DFT results

2H-MoSe2 [P63/mmc, hexagonal]
functional: PBE+D3
electronic permittivity: 14.3
experimental value: electronic permittivity 17.1 (2H, in the basal plane, infrared reflectivity)